Computed values

compound & space group & system & method & remark & result \\
\hline
Si0.5Ge0.5(100)-(2×1) surface, each dimer atom capped by one H & - & etch step (*Ge)2(*GeH)SiH + Cl2(g) → (*Ge)2SiHCl + *GeHCl (Cl2 breaking the Si-Ge dimer bond), Si site with initial d(Si–H) = 1.49 Å and d(Si–Ge) = 2.38, 2.39, 2.44 Å, 1.22 nm² supercell & HSE06-D3(BJ)//r²SCAN+rVV10 with a ωB97M-V cluster correction & r2SCAN+rVV10 missed its lab check on barriers; a lower path may exist; one random arrangement of the alloy & forward activation barrier starting from the adsorbed reactant 0.78 eV; transition-state energy relative to the separated reactants 0.62 eV; transition-state energy relative to the final state, ETS − EFS 3.90 eV; Ea,overall (largest rise from any state to a later one) 0.78 eV \\
H at the Σ11 (113)[1-10] symmetric tilt grain boundary in fcc Al & - & interstitial, 2.52 solute atoms/nm² & PBEsol + Landauer transport & the same calculation in r2SCAN missed its lab check on pure metals' clean boundaries; may not be converged & ΔγGB (specific resistance change from the clean GB) 0.030 fΩ m²; resistance–area product (RA) 0.319 fΩ m²; average probability of electron reflection 32.6 %; Landauer–Büttiker conductance per unit area 1.022 ×10¹⁵ S/m² \\
O-site vacancy in amorphous quaternary In–Ga–Zn–O, In:Ga:Zn = 5:1:6 & - & realization no. 1 of the 162-atom cell, electron chemical potential at the CBM, atomic reference ½O2 & r2SCAN & a learned potential made the glass; not checked against measurements & site-minimum formation energy, charge +2 1.35 eV; site-minimum formation energy, charge 0 2.67 eV \\
gas-phase reaction SiBr(NMe2)3 → Si(NMe2)3 + Br & - & - & PBE0-D3(BJ) & - & R(Si-Br_LG) in the reactant, LG = leaving group 2.273 Å; Wiberg-Mayer bond order to the leaving group (total) 0.77; k_rel (relaxed force constant) of the bond undergoing dissociation 163 N/m; net Bader charge on the leaving group in the reactant -0.75 e; vertical electronic dissociation energy (unrelaxed fragments) 440 kJ/mol \\
Mo (110), bare & - & reaction Ta(NtBu)(NMe2)3 → Ta(NMe2)3* + NtBu* (Ta(NtBu)(NMe2)3 = (tert-butylimido)tris(dimethylamido)tantalum), at a gas pressure of 10 Pa, in a 1.12 nm² simulation cell & transition-state theory on r²SCAN+rVV10 & this method missed its lab check on sticking probabilities; crowded by its periodic images; with estimated vibrations & log₁₀ of the Arrhenius prefactor for the surface reaction starting from the adsorbed state, in s⁻¹, at 250 °C 13.3; log10[k(250 °C)/s⁻¹] for the adsorbed precursor state reacting 5.7 \\
4H-SiC & - & point defect Ta_i & HSE06 & a lower state may be missing; this method missed its lab check on levels & E_ZPL (hole capture, initial charge +1) 1.66 eV; structural relaxation energy after a defect of charge +1 captures a hole 0.32 eV; mean phonon energy ħω for hole capture at q = +1 89 meV; HR factor S, lower limit (h⁺ capture, charge state +1) 3.6; classical barrier height Eb for nonradiative h⁺ capture at q = +1 1.41 eV; luminescence band maximum for radiative capture of a hole by the defect with charge +1 1.34 eV \\
WC & P-6m2, hexagonal & point defect Ag_i & optB86b-vdW on r²SCAN geometries & not checked against measurements; it pushes an atom of C off its site & dissolution energy of Ag, referenced to bulk Ag 13.33 eV \\
gas-phase reaction FeCpEt(CO)2 → FeEt(CO)2 + Cp & - & - & a collision-limit estimate on CCSD(T)//PBE0-D3(BJ) & not checked against measurements; a large T1 diagnostic & upper bound on log10(k∞/s⁻¹) at 200 °C -20.0; upper bound on log10(k∞/s⁻¹) at 300 °C -12.9; upper bound on log10(k∞/s⁻¹) at 400 °C -7.9 \\
2-atom iridium cluster on the (111) surface of platinum & - & lowest-energy structure found, unreacted with the surface & PBEsol & the same calculation in r2SCAN+rVV10 missed its lab check & Eb/n relative to isolated adatoms (positive = attractive) 0.60 eV; single-atom removal energy, referenced to an isolated adatom on the surface 1.21 eV; formation energy per atom with respect to bulk metal 2.19 eV; binding energy per atom relative to free atoms (positive = bound) 6.18 eV \\
Ru(0001) slab with an ordered (2×2) overlayer of O adatoms in threefold hcp positions (¼ monolayer) & - & C atom (bonded to 3 H and Al; one of 2 alike) of intact adsorbed AlMe2(OiPr), surface coverage 0.99 nm⁻² & PBEsol ΔSCF on r²SCAN+rVV10 geometries & not checked against measurements & C 1s binding energy shift relative to C bonded to 3 H and Al in gas-phase dimethylaluminum isopropoxide, after adding the work function of the adsorbate-free surface -1.64 eV \\
the aqueous cleavage of the Si-N bond of Si(NH2)2(OH)-N(SiH3)2 (a cluster model of silicon nitride) by HF2⁻ & - & 3 further explicit waters, etchant at 1 mol/L, associative path & ωB97M-V/SMD//B3LYP-D4 & this method missed its lab check & G(reactant complex) − G(separated reactants) at 25 °C 16.9 kJ/mol; first transition-state free energy referenced to the reactants at infinite separation (silicon–fluorine bond formation, 25 °C) 36.7 kJ/mol; free energy of intermediate 1 (adduct) at 25 °C with respect to the separated reactants -16.9 kJ/mol; relative free energy at 25 °C of the adduct formed as the second intermediate, with the sum of the isolated reactants set to zero 27.2 kJ/mol; G_rel of the 3rd TS (H transfer, T = 25 °C, zero at separated reactants) 44.5 kJ/mol; free energy of adduct intermediate IM3 with respect to the isolated reactants at 25 °C 34.9 kJ/mol \\
m-HfO2 & - & (Sr_Hf + S_O) complex, charge +4, at a 3-fold site of O, C1 symmetry, local vibrational mode: the highest of 3, mainly a stretch of O-S & r2SCAN & - & normalized kinetic energy distribution (KED) weight in the mode for a neighboring O atom 1.54 Å away from the defect's S 0.60; KE(defect S)/KE(mode) 0.33; normalized kinetic energy distribution (KED) weight in the mode for a neighboring O atom 1.56 Å away from the defect's S 0.02 \\
amorphous SiO2 of ordinary density, built by bond switching & - & reaction Si-O + H2O → Si-OH + H-O of one molecule with one Si-O bond, at one 1.6 Å bond picked as typical, with the attacked Si bonded to 4 O, and the leaving O to 2 Si at an angle of 156° to the bond & r²SCAN+rVV10 & the glass is a bond-switching model & calculated gamma-point energy gap of the simulation cell before exposure to the molecule 6.32 eV; calculated zone-centre energy gap of the cell before the neighbouring molecule reacts 5.64 eV; calculated band gap Eg at Γ for the transition structure 5.92 eV; calculated zone-centre energy gap of the cell at the product geometry 6.16 eV \\
isolated neutral Be–Ta diatomic system & - & lowest state found, a positive value means Ta is the positive end of the dipole & scalar-relativistic r²SCAN & - & net electric dipole at a pair distance of 0.45 Å 1.09 D; net electric dipole at a pair distance of 0.5 Å 1.29 D; net electric dipole at a pair distance of 0.6 Å 1.84 D; net electric dipole at a pair distance of 0.7 Å 2.38 D; net electric dipole at a pair distance of 0.8 Å 2.79 D; net electric dipole at a pair distance of 0.9 Å 3.03 D \\
gas-phase protolysis Ni(CH2CHCH2)Cp + HCl → NiCpCl + CH3CHCH2 & - & - & transition-state theory with Eckart tunneling on PW6B95-D3(BJ)//ωB97X-D3(BJ) & the same calculation in ωB97M-V missed its lab check on rates; needs a change of spin, so may be far slower & log10 of the triplet-channel high-pressure limiting rate coefficient in cm³ molecule⁻¹ s⁻¹ at 100 °C -21.7; log10 of the triplet-channel high-pressure limiting rate coefficient in cm³ molecule⁻¹ s⁻¹ at 200 °C -19.5; log10 of the triplet-channel high-pressure limiting rate coefficient in cm³ molecule⁻¹ s⁻¹ at 300 °C -18.1; log10 of the triplet-channel high-pressure limiting rate coefficient in cm³ molecule⁻¹ s⁻¹ at 400 °C -17.1 \\
molybdenum-doped SnO2 (P42/mnm) with [Mo_Sn] = 5.7×10²⁰ cm⁻³ (2.08% of that sublattice) & - & neutral dopants arranged periodically, fixed undoped r2SCAN cell, without spin-orbit interaction & TASK on r²SCAN geometries & not checked against measurements; other states lie between the host-like edges & energy separation of filled and empty bands in the doped crystal at the calculated k-points 0.180 eV \\